Simulation summary

- Y6Sc2Al [P42/mnm]: DFT (r2SCAN) field gradient Vzz (Sc) 1.49 ×10²¹ V/m², field gradient's asymmetry (Sc) 0.77, quadrupole coupling size (Sc) 7.93 MHz, highest NQR line (Sc) 1.59 MHz, field gradient Vzz (Al) -0.27 ×10²¹ V/m², field gradient's asymmetry (Al) 0.62
- Ge₂NiRuY [I4̄m2, No. 119]: DFT (r2SCAN) plasma frequency 4.00 eV, rms Fermi velocity 4.82 ×10⁵ m/s, resistivity times mean free path 15.7 ×10⁻¹⁶ Ω m², lowest plasma frequency 3.43 eV, highest plasma frequency 4.96 eV, resistivity times mean free path along best axis 11.4 ×10⁻¹⁶ Ω m²
- NiSi₂Tm [Cmcm, No. 63]: DFT (r2SCAN) shear modulus 71.3 GPa, Young's modulus 182 GPa, Poisson ratio 0.28, density 7.54 g/cm³, hydrostatic bulk modulus 136 GPa, universal anisotropy index 0.32
- S₃Y₂ [Ia3̄, No. 206]: r2SCAN+rVV10 electron effective mass 0.61 m_e
- CrS₃Ti [R3̄, No. 148]: DFT (r2SCAN) electrons per atom (filled shells, Cr 3d) 4.7, band centre from the Fermi level (filled shells, Cr 3d) -3.00 eV, electrons per atom (filled shells, Ti 3d) 2.7, band centre from the Fermi level (filled shells, Ti 3d) -3.12 eV, electrons per atom (filled shells, S 3p) 4.7, band centre from the Fermi level (filled shells, S 3p) -3.95 eV
- As₂La₆PTe₃ [C2/m, No. 12]: r2SCAN+rVV10 electrons per atom (filled shells, La 5d) 2.0, electrons per atom (filled shells, La 4f) 0.2, band centre from the Fermi level (filled shells, La 4f) -2.27 eV, electrons per atom (filled shells, As 4s) 1.5, band centre from the Fermi level (filled shells, As 4s) -10.55 eV, electrons per atom (filled shells, As 4p) 3.8
- MnSnVF6 [P-31c]: r2SCAN+U electron density of states mass 0.44 m_e, effective density of conduction states at 300 K 7.4e+18 per cm³, distance to the next conduction band of its spin 1.08 eV, distance to the conduction bottom of the other spin 0.11 eV, hole mass 36 m_e, hole density of states mass 14 m_e
- CoCuS₂ [P2₁/m, No. 11]: DFT (r2SCAN) quadrupole coupling size (Co) 35.2 MHz, highest NQR line (Co) 7.55 MHz
- As₄Ni₃PtY₂ [P4̄m2, No. 115]: DFT (r2SCAN) formation energy -0.8 eV/atom
- CaGa₄Ni₂Rh [R3̄m, No. 166]: DFT (r2SCAN) width of hyperbolic range 0.00 eV, mean interband ε2 from 800 to 2500 nm 30
- tetragonal PdO [P42/mmc]: DFT (r2SCAN) bulk over shear modulus 4.95, longitudinal sound speed 5.31 km/s, transverse sound speed 2.12 km/s, mean sound speed 2.40 km/s, Debye temperature 308 K, minimum lattice thermal conductivity 0.99 W/(m K)
- As₃S₂Sc₆Te [C2/m, No. 12]: DFT (r2SCAN) states at the Fermi level 0.39 per eV per atom
- LaZn3P3 [P63/mmc]: r2SCAN shifted to the HSE06 gap refractive index at long wavelengths 3.34, electronic permittivity 11.2, refractive index at 589 nm 4.23, birefringence at long wavelengths 0.021, birefringence at 589 nm 0.689, onset of direct absorption at 1 per μm 1.87 eV
- Ag₃MgZn₂ [Cmmm, No. 65]: DFT (r2SCAN) field gradient Vzz (Mg) 0.31 ×10²¹ V/m², field gradient's asymmetry (Mg) 0.67, quadrupole coupling size (Mg) 1.47 MHz, highest NQR line (Mg) 0.411 MHz, field gradient Vzz (Zn) -0.71 ×10²¹ V/m², field gradient's asymmetry (Zn) 0.47
- Ca₂Cl₆NaTl [R3, No. 146]: r2SCAN+rVV10 volume 28 Å³/atom
- Mo₄Ti₃V [Immm, No. 71]: DFT (r2SCAN) colour CIELAB (L*) 82, colour CIELAB (a*) 0.00, colour CIELAB (b*) 3, colour CIELAB (C*) 3
- Cu2ZrIn [P63/mmc]: DFT (r2SCAN) electrons per atom (filled shells, In 5p) 2.7, band centre from the Fermi level (filled shells, In 5p) -2.93 eV
- Al₂Ge₃Y₂ [C2/m, No. 12]: DFT (r2SCAN) elastic constant (C11) 146 GPa, elastic constant (C12) 39.6 GPa, elastic constant (C13) 49.2 GPa, elastic constant (C22) 140 GPa, elastic constant (C23) 67.8 GPa, elastic constant (C33) 93.4 GPa
- CrMo₃Zr₂ [R3̄m, No. 166]: DFT (r2SCAN) formation energy -0.1 eV/atom
- InSc₃ [Pmmn, No. 59]: DFT (r2SCAN) mean Bader basin volume (Sc) 17.8 Å³, mean Bader basin volume (In) 39.5 Å³
- Li4RuIrO6 [C2]: DFT (r2SCAN) electron mass (along a) 2.5 m_e, electron mass (along b) 2.7 m_e
- Cu₄Li₃NiO₈ [C2/m, No. 12]: r2SCAN+U electrons per atom (filled shells, Cu 3d) 9.1, band centre from the Fermi level (filled shells, Cu 3d) -3.18 eV, electrons per atom (filled shells, Ni 3d) 8.1, band centre from the Fermi level (filled shells, Ni 3d) -4.08 eV, electrons per atom (filled shells, O 2p) 5.1, band centre from the Fermi level (filled shells, O 2p) -3.90 eV
- Fe₃Ir [P2/m, No. 10]: DFT (r2SCAN) permittivity at 633 nm (ε1) -6.1, permittivity at 633 nm (ε2) 22
- Cu₂Sn₃ [P6₃/mmc, No. 194]: DFT (r2SCAN) width of hyperbolic range 0.00 eV, mean interband ε2 from 800 to 2500 nm 64
- SrMgBe2F8 [C2/m]: hybrid DFT (HSE06) computed band gap 9.2 eV
- Cd₂F₉K₃Li [P3̄m1, No. 164]: DFT (r2SCAN) magnetic moment 0.1 μB/atom
- Ge₂Se₃ [R3̄m, No. 166]: r2SCAN+rVV10 absorption of a small sphere in water (400 to 700 nm) 8.6 μm²/μm³, absorption of a small sphere in water (700 to 1350 nm) 9.7 μm²/μm³
- Tl2PrPmS4 [P2/m]: r2SCAN+rVV10 shifted to the HSE06 gap (remark: 4f levels left out) computed onset above band gap 0.87 eV, onset of direct absorption at 10 per μm 3.81 eV, direct absorption at 589 nm 0.00 per μm, efficiency of an ideal solar cell 0.5 μm thick by direct absorption 3.4 %
- CF₂ScY [P3m1, No. 156]: r2SCAN shifted to the HSE06 gap refractive index at 589 nm (across c) 3.12, refractive index at 589 nm (along c) 2.52
- AgF₇Ir [Pnma, No. 62]: DFT (r2SCAN) electron density of states mass 0.92 m_e, effective density of conduction states at 300 K 2.2e+19 per cm³, distance to the next conduction band of its spin 0.25 eV, hole mass 4.3 m_e, hole density of states mass 9.0 m_e, effective density of valence states at 300 K 6.7e+20 per cm³
- Mg3Rh2PdSn3 [P-62m]: DFT (r2SCAN) field gradient Vzz (Pd) 9.57 ×10²¹ V/m², field gradient's asymmetry (Pd) 0.00, quadrupole coupling size (Pd) 153 MHz, highest NQR line (Pd) 45.8 MHz, field gradient Vzz (Sn) 9.92 ×10²¹ V/m², field gradient's asymmetry (Sn) 0.41
- CuScZn [P6̄2m, No. 189]: DFT (r2SCAN) electrons per atom (filled shells, Sc 3d) 2.0, band centre from the Fermi level (filled shells, Sc 3d) -1.78 eV, electrons per atom (filled shells, Cu 3d) 9.7, band centre from the Fermi level (filled shells, Cu 3d) -3.45 eV, electrons per atom (filled shells, Zn 3d) 10, band centre from the Fermi level (filled shells, Zn 3d) -7.25 eV